AlMe2Cl/Si(111):F with one F on every top Si atom, non-dissociative adsorption, θ = 0.87 nm⁻²
functional: r2SCAN+rVV10
remark: an idealized termination; at best metastable, as a reacted form is lower in r2SCAN+rVV10
vacuum level shift upon adsorption: -0.01 eV